Compound	Symmetry	System	Functional	Remark	Result
monoclinic PtZr$_{4}$Si$_{4}$	C2/m	(10$\bar{1}$) facet	DFT-r2SCAN	-	surface energy 2.06 J/m2
monoclinic Co$_{2}$O$_{5}$P	C2/c	transition: Néel	r²SCAN fit to orders, Monte Carlo	-	Néel temperature by the fit to orders 497 K
rhombohedral Sn$_{3}$Na$_{2}$S$_{4}$	R$\bar{3}$m	(02$\bar{2}$1) facet	r²SCAN+rVV10	perhaps lowered by a distortion	surface energy 0.22 J/m2
monoclinic Cu$_{3}$V$_{5}$Nb$_{2}$	P2/m	-	DFT-r2SCAN	-	magnetic moment 0.00 μB/atom